DFT results

## NiPd$_{2}$ (No. 71)
DFT-PBEsol results
total magnetic moment per atom: 0.50 Bohr magnetons per atom

## YGa$_{3}$O$_{6}$ (No. 33)
DFT-r2SCAN results
total magnetic moment per atom: 0.00 Bohr magnetons per atom